Compound, Symmetry, Functional, Density [g/cm3], Decomposition energy (negative if stable) [meV/atom], Crystal binding energy relative to isolated atoms [eV per atom]
Be15PbO16, P3, r2SCAN, 3.93, 88, 6.07